Computed values

Compound & Symmetry & Method & Remark & Result \\
\hline
Ge2TiSnO6 & R3m & PBE & - & density 5.078 g/cm³; mean distance to the nearest neighbour 1.960 Å; lattice constant a 5.652 Å; lattice constant c 14.46 Å; mean distance from the Ge site to its 3 nearest neighbours 2.024 Å \\
GeCO4 & Cc & LAK & doubtful: it includes the strain energy of another functional's geometry & formation energy -1.37 eV/atom \\
monoclinic HgAlInTe2Se2 & C2, no. 5 & PBE & - & mean electron effective mass 0.12 m_e \\
trigonal AgCuAl2 & P-3m1, no. 164 & PET-OMAD-S (machine-learned potential) & - & elastic constant C11 86.20 GPa; elastic constant C12 101.0 GPa; elastic constant C13 60.95 GPa; elastic constant C33 165.9 GPa; elastic constant C44 38.82 GPa \\